Simulation summary

WSSe monolayer (Se side down) supported on osmium(0001) was studied in r2SCAN+rVV10 with HSE06 band edges (remark: this method failed a lab check: a barrier's change between two contacts, against spectra), where its electron barrier equals 0.852 eV and its hole barrier equals 1.08 eV.

SnTa on amorphous HfSiO4 was studied in r²SCAN (remark: a learned potential made the glass), where its work function of the parted electrode equals 4.44 eV and its unrelaxed work of separation equals 0.261 J/m².